* interstitial H near the interface of pseudomorphic Al0.25Ga0.75N on GaN(0001), 5.0 Å into the Al0.25Ga0.75N from interface 1, the Ga face, (0001), of GaN against Al0.25Ga0.75N, bonded to 1 N at charge +1, bonded to 1 Al + 2 Ga at charge -1: HISS (remark: one site in one model; the same calculation in HSE06 missed its lab check) effective correlation energy U (negative for negative-U behavior), charge state 0 -1.81 eV
* H interstitial near the amorphous Al2O3/amorphous InGaZn4O7 interface, host a-Al2O3, depth from interface 1: 3.9 Å, bonded neighbors: 1 O at q = +1, 2 Al at q = -1: HSE06 hybrid DFT (remark: one site in one model; this method missed its lab check) effective correlation energy U (negative for negative-U behavior), charge state 0 -3.77 eV
* O interstitial in amorphous In2O3, at a site where it rests at charge 0 as a peroxide ion, with O bonded to In at 2.20 Å, In at 2.49 Å, In at 2.58 Å, In at 2.65 Å, and O bonded to In at 2.21 Å, In at 2.27 Å, In at 2.31 Å: HSE06 (relaxed in HSE06) (remark: a learned potential made the glass; not checked against measurements, and a related check on crystals missed; one site in one model) effective electron–electron correlation energy U -0.84 eV
* interstitial H near the interface of SiO2 on Si0.5Ge0.5(001) strained to Si, 2.1 Å into the Si0.5Ge0.5 from interface 1, bonded to 2 Si at charge +1, bonded to 1 Si at charge -1: HSE06 hybrid DFT (remark: one site in one model; includes a wider rearrangement of the stack; its depth differs with its charge; this method missed its lab check) effective correlation energy U (negative for negative-U behavior), charge state 0 -0.45 eV
* nitrogen-on-oxygen substitutional defect in amorphous indium-gallium-zinc oxide (In:Ga:Zn molar ratio of 3:1:2), site-averaged: DD-PBE0 (remark: a learned potential made the glass; not checked against measurements, and a related check on crystals missed; a single hole may be bound too weakly) effective electron–electron correlation energy U -0.05 eV
* an O vacancy near the interface of monoclinic HfO2(001) on amorphous SiO2, 1.5 Å into the monoclinic HfO2 from interface 1, at a site bonded to 3 Hf: HISS (remark: one site in one model; the same calculation in HSE06 missed its lab check) effective correlation energy U (negative for negative-U behavior), charge state +1 0.68 eV, effective correlation energy U (negative for negative-U behavior), charge state 0 1.48 eV, effective correlation energy U (negative for negative-U behavior), charge state -1 0.72 eV
* self-trapped holes (a peroxide at charge +2) in amorphous In-Ga-Zn oxide (In:Ga:Zn = 1:3:6), on atoms within a few Å of an O site at the top of the valence band, originally bonded to Ga at 1.87 Å, Zn at 1.94 Å, Zn at 1.95 Å, Zn at 2.24 Å: DD-PBE0 (remark: a learned potential made the glass; not checked against measurements, and a related check on crystals missed; a single hole may be bound too weakly; one site in one model) effective electron–electron correlation energy U -0.85 eV
* O2 molecule at an interstitial site in amorphous InGaZnO with an In:Ga:Zn ratio of 3:2:1, at a site next to a void, relaxing in charge state 0 to triplet O2 with one O–In bond of 2.63 Å and the other O not bonded to any metal: HSE06 (relaxed in HSE06) (remark: a learned potential made the glass; not checked against measurements, and a related check on crystals missed; one site in one model) effective electron–electron correlation energy U 0.85 eV